Simulation summary

Formula  System  Theory  Remark  Result
free-standing (110) slab of monoclinic (P21/c) ZrO₂ with 7 cation layers  bare  r2SCAN+rVV10  this method missed its lab check  percentage change from bulk in the separation of cation layers 1 and 2 (labelled from the surface whose vacuum level is higher) -12.7 %; percentage change from bulk in the separation of cation layers 2 and 3 (labelled from the surface whose vacuum level is higher) 9.4 %; percentage change from bulk in the separation of cation layers 3 and 4 (labelled from the surface whose vacuum level is higher) -1.6 %; percentage change from bulk in the separation of cation layers 4 and 5 (labelled from the surface whose vacuum level is higher) -1.8 %; percentage change from bulk in the separation of cation layers 5 and 6 (labelled from the surface whose vacuum level is higher) 6.3 %; percentage change from bulk in the separation of cation layers 6 and 7 (labelled from the surface whose vacuum level is higher) -15.5 %
free-standing HfO₂ slab (parent phase: tetragonal P42/nmc, orientation: (101), cation layers: 5)  indexed on a 3.6 × 3.6 × 5.2 Å cell, at +3% biaxial strain, bare, held to its symmetry  r2SCAN+rVV10  this method missed its lab check; keeps its phase only while its symmetry is held  percent change in the distance between cation planes 1 and 2 with respect to the bulk (counting inward from each surface and averaging the two) -1.2 %; percent change in the distance between cation planes 2 and 3 with respect to the bulk (counting inward from each surface and averaging the two) -0.1 %
free-standing Hf₀.₅Zr₀.₅O₂ slab (parent phase: polar orthorhombic Pca21, orientation: (100), cation layers: 6)  polar axis c, Hf and Zr in alternate planes, with 1 × (O added as a peroxide) on each face per 26 Å² cell  r2SCAN+rVV10  not checked against measurements  relative change in interlayer spacing from the bulk value for cation layers 1 and 2 (layer 1 at the positive face of the polarisation) 0.1 %; relative change in interlayer spacing from the bulk value for cation layers 2 and 3 (layer 1 at the positive face of the polarisation) 0.7 %; relative change in interlayer spacing from the bulk value for cation layers 3 and 4 (layer 1 at the positive face of the polarisation) 0.5 %; relative change in interlayer spacing from the bulk value for cation layers 4 and 5 (layer 1 at the positive face of the polarisation) 0.7 %; relative change in interlayer spacing from the bulk value for cation layers 5 and 6 (layer 1 at the positive face of the polarisation) 0.6 %